Calculated properties

Formula; Space group; System; Theory; Remark; Result; observed
Ga2Zn3CdAg2S8; P1; at 6 GPa; PBEsol; -; calculated smallest direct gap 1.666 eV; -
B4NP2As; P3m1; at 2.5 GPa; HSE06; -; calculated smallest direct gap 0.618 eV; -
sodium scandium selenide (NaScSe2); P3m1; lattice fixed to that of CuScSe2; PBEsol; -; calculated smallest direct gap 1.969 eV; -
Ca2Se3; P-1; on the lattice of Ba2Se3; PBEsol; -; calculated smallest direct gap 1.068 eV; -
BaCO3; R32; -; RS-DDH; -; calculated smallest direct gap 7.747 eV; -
SiC; P3m1; +2% (11-20) biaxial strain; GW (G0W0 from r²SCAN); -; calculated smallest direct gap 3.894 eV; unstrained SiC (cubic, F-43m): smallest direct gap = 6.0 eV (300 K)
barium strontium silver oxide (BaSrAg2O8); P1; -; evGW0@PBEsol; -; calculated smallest direct gap 2.307 eV; -
rubidium tantalum niobium oxide (Rb2TaNbO6); Imm2; +1.12% shear deformation between [010] and [100]; DD-RSH-CAM; -; calculated smallest direct gap 4.782 eV; -
AgCuP2N4; I-4; -; AM05; -; calculated smallest direct gap 2.085 eV; -
PF3; Ama2; +1.5% biaxial strain in the (100) plane, other dimensions held; TASK; -; calculated smallest direct gap 7.513 eV; -
Sn4Hg4PNAs6; P1; -; HSE06; doubtful: the k-points may have missed a band edge, or a crossing of bands; calculated smallest direct gap 0.167 eV; -
PdSiS; Pca21; -; M06-HF; -; calculated smallest direct gap 5.666 eV; -
C8H6O4; P-1; at 1 GPa; r²SCAN+rVV10; -; calculated smallest direct gap 2.840 eV; -
magnesium zinc cadmium sulfide (Mg4ZnCdS6); C2; -; DD-PBE0; -; "calculated smallest direct gap 2.355 eV; median energy of the optical transitions 7.171 eV"; -
SiH8; I-4m2; at 2 GPa; evGW@r²SCAN; -; calculated smallest direct gap 11.69 eV; -
Ga3Cd3Si2SbO14; P321; -; evGW@r²SCAN; -; "calculated smallest direct gap 4.991 eV; median energy of the optical transitions 12.91 eV"; -